r2SCAN+rVV10 gives a surface Co atom (bonded to 9 Co, and to O of the adsorbate; 0.1 Å above the adsorbate-free surface's top heavy atom; one of 4 alike) beside the adsorbed product of the step O2 → O* + O* (O2 dissociates at its O-O bond) on adsorbate-free Co(0001) (surface coverage 1.19 nm⁻²) (remark: the product may have lower forms) a length of the shortest cobalt–cobalt bond of 2.39 angstrom, a longest Co-Co bond distance of 2.64 angstrom and a length of the Co-O bond to the adsorbed species of 1.83 angstrom.